Within PBE+D3(BJ), rocksalt cadmium sulfide (space group Fm-3m) (Pmmn before relaxation) is found to have a relative energy vs. the sphalerite-type polymorph of 48.30 meV/atom.
InN (indium nitride) (space group P-6m2) was studied in DFT-PBE, where its relative energy vs. the sphalerite-type polymorph equals 563.5 meV/atom.